Task: estimate the HSE06 hybrid DFT result for a pair made of Al-site Mg and Al-site Mg in rhombohedral LaAlO3 (R-3c, #167) (remark: the host may rearrange around Mg_Al–Mg_Al(0); a level of Mg_Al–Mg_Al may be missing).
Answer: binding energy (neutral defects, energy cost of separating the pair) 0.45 eV

Q: What does HSE06 hybrid DFT give for a pair made of Si-site Al and O-site C in quartz (SiO2) (P3221, #154) (remark: Al_Si–C_O(0) is lower with its parts further apart)?
A: The binding energy (neutral defects, energy cost of separating the pair) is 1.93 eV.

Q: What does HSE06 hybrid DFT give for a pair made of H at an interstitial site and an O interstitial in monoclinic HfO2 (P21/c, #14)?
A: The binding energy (Fermi level at the host's own trapped hole's level, energy cost of separating the pair) is -0.25 eV.

Q: What does PBE0 give for a pair made of O-site Cl and Al-site La in sapphire (Al2O3)?
A: The binding energy ((Cl_O-La_Al) (q = +2) from Cl_O (q = +1) + La_Al (q = +1), energy cost of separating the pair) is 0.48 eV and the binding energy ((Cl_O-La_Al) (q = +1) from Cl_O (q = +1) + La_Al (q = 0), energy cost of separating the pair) is 0.68 eV.

Q: What does HSE06 hybrid DFT give for F on O's site next to F on O's site in ZrSiO4 (I41/amd) (remark: F_O–F_O(0) is lower with its parts further apart; the host may rearrange around F_O–F_O(0))?
A: The binding energy (neutral defects, energy cost of separating the pair) is 1.49 eV.